bare RuAl(110), surface Ru atom (bonded to 6 Al and 4 Ru, and to N and O of the adsorbate; level with the adsorbate-free surface's top heavy atom) beside reacted NO (split into N (on Al and Ru) and O (on Al and Ru)), coverage 1.00 per nm² by RPBE ΔSCF on r²SCAN+rVV10 geometries (remark: its lab check passed, but had no case like this; other products may be lower) → Ru 3d5/2 binding energy shift relative to the substrate peak 0.68 eV